| compound | case | theory | remark | result |
|---|---|---|---|---|
| InGaZnO4 quenched into the amorphous state at 3 K ps⁻¹ | O atom (bonded to 2 In and 1 Zn at 1.91 to 2.09 Å), melt-quench model no. 7, without defects | r2SCAN with semicore states | such values missed their lab check; a learned potential made the glass | quadrupole coupling C_Q of ¹⁷O 5.37 MHz |
| amorphous In-Zn oxide (In:Zn = 1:3) | O atom (bonded to 1 In and 2 Zn; to 1 In and 3 Zn without the defect; 3.54 Å from the defect) at interstitial H (charge -1; as a hydroxyl; nearest metals Zn at 2.4 Å, Zn at 2.5 Å, Zn at 2.6 Å, Zn at 2.6 Å and Zn at 2.7 Å) | r2SCAN | such values missed their lab check; a learned potential made the glass; it may ionize in a larger cell; metals trap two of the electrons, and in HSE06 such forms are almost never as stable as charge +1 | quadrupole coupling C_Q of ¹⁷O 2.25 MHz; field-gradient asymmetry η 0.64 |
| amorphous In-Ga-Zn oxide (In:Ga:Zn = 3:1:1) | O atom (bonded to 1 In and 2 Ga at 1.86 to 2.15 Å), defect-free, quenched sample 1 | r2SCAN | such values missed their lab check; a learned potential made the glass | quadrupole coupling C_Q of ¹⁷O 6.03 MHz; field-gradient asymmetry η 0.53 |
| amorphous In-Ga-Zn oxide (In:Ga:Zn = 5:1:3) | O atom (bonded to 3 In and 1 Zn; 3.56 Å from the defect) at an O vacancy (charge 0; the missing O was bonded to 2 In and 1 Zn; nearest metals In at 1.4 Å, In at 2.1 Å, Zn at 2.2 Å, In at 3.2 Å and Zn at 3.3 Å) | r2SCAN | such values missed their lab check; a learned potential made the glass | quadrupole coupling C_Q of ¹⁷O -1.23 MHz; field-gradient asymmetry η 0.20 |